First-principles data

BiOsSb (Pmn2$_{1}$)
functional: DFT (PBEsol)
remark: doubtful: the gap is so narrow that the bands may be inverted
hole mass (harmonic mean over directions): 0.388 m_e

O$_{4}$ScTa (Pnc2)
functional: r2SCAN meta-GGA
remark: doubtful
hole mass (harmonic mean over directions): 2.707 m_e

Cs2HfCl4Br2 (C2/m)
functional: SCAN
remark: doubtful
hole mass (harmonic mean over directions): 2.893 m_e

HfTiGe2C4 (P3m1)
functional: AM05
hole mass (harmonic mean over directions): 1.410 m_e

Br$_{6}$Ca$_{2}$Pb (C2/m)
functional: HSE06+D3(BJ)
remark: doubtful
hole mass (harmonic mean over directions): 1.314 m_e

AsMg$_{2}$PS$_{6}$ (R3)
functional: mBEEF
hole mass (harmonic mean over directions): 1.166 m_e

Ge$_{4}$HfN$_{8}$Si (R3m)
functional: r2SCAN meta-GGA
hole mass (harmonic mean over directions): 0.637 m_e

Ag$_{2}$CaP$_{2}$Sr (P-3m1)
functional: DFT (PBEsol)
remark: doubtful: the gap is so narrow that the bands may be inverted
hole mass (harmonic mean over directions): 0.072 m_e

Cs$_{2}$LiNaSe$_{2}$ (P-4m2)
functional: TASK
hole mass (harmonic mean over directions): 1.235 m_e

NaBaLaCl6 (P3)
functional: DFT (PBEsol)
remark: doubtful
hole mass (harmonic mean over directions): 1.018 m_e

AuS$_{2}$Sb (P-1)
functional: r2SCAN meta-GGA
hole mass (harmonic mean over directions): 0.501 m_e
shear modulus (Hill average): 9.09 GPa
Young's modulus (Hill average): 23.62 GPa
Poisson's ratio (Hill average): 0.300
longitudinal speed of sound in a polycrystal: 2.350 km/s
transverse speed of sound in a polycrystal: 1.257 km/s

Br$_{2}$INa (R-3m)
functional: DFT-LDA
hole mass (harmonic mean over directions): 1.149 m_e
elastic constant C11: 15.63 GPa
elastic constant C12: 13.40 GPa
elastic constant C13: 19.59 GPa
elastic constant C33: 72.83 GPa

GaOPS$_{3}$ (P1)
functional: DFT-LDA
remark: doubtful
hole mass (harmonic mean over directions): 1.438 m_e

Cd$_{2}$GeP$_{4}$Sn (I-4)
functional: optB88-vdW
hole mass (harmonic mean over directions): 0.131 m_e

LuNaSSe (R-3m)
functional: r2SCAN+D4
hole mass (harmonic mean over directions): 1.203 m_e

BiF$_{8}$MgSb (Cm)
functional: r2SCAN+D3(BJ)
remark: doubtful
hole mass (harmonic mean over directions): 2.231 m_e

Hg$_{2}$SSe$_{3}$Si (P1)
functional: r2SCAN meta-GGA
hole mass (harmonic mean over directions): 0.694 m_e
highest zone-centre vibration of the computed cell: 482.6 cm⁻¹
energy of mixing from Hg2SiS4 and Hg2SiSe4 in the I-4 structure: 1.875 meV/atom

Ca$_{2}$S$_{3}$SeZn$_{2}$ (C2)
functional: DFT (PBEsol)
hole mass (harmonic mean over directions): 0.609 m_e

AlBr$_{5}$Cs$_{2}$ (P4/mmm)
functional: r2SCAN meta-GGA
remark: doubtful
hole mass (harmonic mean over directions): 1.315 m_e

BKMgO$_{3}$ (C2/c)
functional: mTASK
remark: doubtful
hole mass (harmonic mean over directions): 3.546 m_e

Cd$_{2}$K$_{2}$S$_{4}$Sr (C2/m)
functional: SG4
remark: doubtful
hole mass (harmonic mean over directions): 0.976 m_e

AgCdIrH6 (F-43m)
functional: DFT (PBEsol)
hole mass (harmonic mean over directions): 0.841 m_e
shear modulus (Hill average): 4.93 GPa
Young's modulus (Hill average): 14.51 GPa
elastic constant C11: 100.8 GPa
elastic constant C12: 75.42 GPa

BiKLiRb (P2$_{1}$/m)
functional: MS0
hole mass (harmonic mean over directions): 2.334 m_e
energy of mixing from Rb2LiBi and K2LiBi in the Cmcm structure: 0.423 meV/atom

Br$_{2}$IK (R-3m)
functional: DFT-LDA
hole mass (harmonic mean over directions): 1.528 m_e
elastic constant C11: 9.99 GPa
elastic constant C12: 11.95 GPa
elastic constant C13: 15.21 GPa
elastic constant C33: 33.66 GPa

CsLaTe2O8 (P-3m1)
functional: AM05
remark: doubtful
hole mass (harmonic mean over directions): 2.734 m_e

Rb2ScCl5 (P4/mmm)
functional: WC
remark: doubtful
hole mass (harmonic mean over directions): 1.528 m_e

Al4AsSb3 (R3m)
functional: DFT-LDA
hole mass (harmonic mean over directions): 0.171 m_e

Li2TlAsS4 (I-42m)
functional: OFR2
remark: doubtful
hole mass (harmonic mean over directions): 0.768 m_e

BaPbTi3O8 (Cm)
functional: DFT (PBEsol)
hole mass (harmonic mean over directions): 1.580 m_e
shear modulus (Hill average): 39.24 GPa
Young's modulus (Hill average): 102.9 GPa
highest zone-centre vibration of the computed cell: 680.2 cm⁻¹
Poisson's ratio (Hill average): 0.312
longitudinal speed of sound in a polycrystal: 5.067 km/s

ordered PbS$_{0.4}$Se$_{0.6}$ (I4/mmm)
functional: BEEF-vdW
hole mass (harmonic mean over directions): 0.170 m_e

BrI$_{5}$K$_{2}$Th (Cm)
functional: rVV10
hole mass (harmonic mean over directions): 1.027 m_e
highest zone-centre vibration of the computed cell: 164.5 cm⁻¹

BaCs$_{2}$SSe$_{3}$Zn$_{2}$ (Cm)
functional: r2SCAN meta-GGA
remark: doubtful
hole mass (harmonic mean over directions): 0.881 m_e